According to r2SCAN+rVV10, Ca₃SbAs (space group No. 148) has a formation energy of -1.22 eV/atom.

According to r2SCAN, ErGeNbO₆ (space group No. 149) has a volume of 11.9 Å³/atom.

According to r2SCAN, K₂BeB₂O₅ (space group No. 5) has a formation energy of -2.52 eV/atom.

According to r2SCAN, Ti₂CSb (space group No. 194) has a phonon-limited resistivity at 300 K along the best direction in r2SCAN of 22.47 μΩ cm, a ratio of the highest to the lowest resistivity by direction in r2SCAN of 2.07, a phonon-limited resistivity at 77 K by Ziman's formula in r2SCAN of 3.70 μΩ cm, a rise of the phonon-limited resistivity with temperature at 300 K in r2SCAN of 0.39 % per K, a Drude lifetime of the electrons at 300 K of 7.5 fs and a plasma energy in r2SCAN of 4.89 eV.